DFT results

rhombohedral Zr4C3P (R-3m, No. 166), neutral zirconium vacancy (3-fold site), calculated in a cell of 32 atoms by HSE06 → density of states within about 0.4 eV of the Fermi level 0.193 states/eV per atom
trigonal SnBiSe (P3m1, No. 156), indium at the bismuth position (next to 3 Bi and 3 Se), on 1 of 8 sublattice sites by HSE06 → theoretical gap between filled and empty levels 0.000 eV
monoclinic La4Se3SO4 (Cm, No. 8) by r²SCAN (remark: doubtful) → mean electron mass 0.46 electron masses
orthorhombic YFBr2 (Immm, No. 71), 2D slab, N = 3 layers by r²SCAN → electron affinity 3.61 eV
tetragonal Cs2PdI2Cl4 (I4/mmm, No. 139), potassium at the cesium position, on 1 of 8 sublattice sites by r²SCAN → theoretical widest gap near the Fermi level 0.985 eV, theoretical gap between filled and empty levels 0.985 eV
tetragonal Au9CuIn2 (P4/mmm, No. 123), silver at the gold position (site 4 of 4), on 1 of 18 sublattice sites by SOGGA11 → density of states within about 0.4 eV of the Fermi level 0.314 states/eV per atom
tetragonal Sr2Pd4PSb3 (P-4m2, No. 115), sulfur at the phosphorus position, on 1 of 4 sublattice sites by PBEsol → substitution energy -0.31 eV
tetragonal Rh3BSn (I4/mcm, No. 140), (100)-oriented surface, 8.6 Å thick film by PBEsol → surface energy 1.90 J/m²
monoclinic Ca2Ni3O8 (C2/m, No. 12), (110)-oriented surface, 15.0 Å thick film by r2SCAN+rVV10 → theoretical band gap 0.53 eV
tetragonal Fe2PtAl3 (P4/mmm, No. 123), (101)-oriented surface, 11.0 Å thick film by PBEsol → surface energy 2.40 J/m²
tetragonal BeZn3Se4 (I-42m, No. 121), (100)-oriented surface, 8.3 Å thick film by r²SCAN → theoretical band gap 1.24 eV
CsAgCl3 (I4/mmm), neutral Ag vacancy (6-fold site), 40-atom cell, from the pure elements by r²SCAN → defect formation energy 1.86 eV
tetragonal BaPtSi3 (I4mm, No. 107), (100)-oriented surface, 6.6 Å thick film by PBEsol → work function 3.72 eV
tetragonal UOS (P4/nmm, No. 129), arsenic at the sulfur position, on 1 of 8 sublattice sites by PBEsol → substitution energy 1.85 eV
hexagonal Zr2Co3Al (P63/mmc, No. 194), (10-10)-oriented surface, 4.4 Å thick film by PBEsol+SOC → density of states within about 0.2 eV of the Fermi level 1.325 states/eV per atom, largest spin moment on one atom 1.039 μB, largest orbital moment on one atom, in size 0.090 μB
monoclinic EuAg4In8 (C2/m, No. 12) by HSEsol → density of states within about 0.4 eV of the Fermi level 0.282 states/eV per atom, spin polarisation near the Fermi level 0.47 %, largest spin moment on one atom 7.017 μB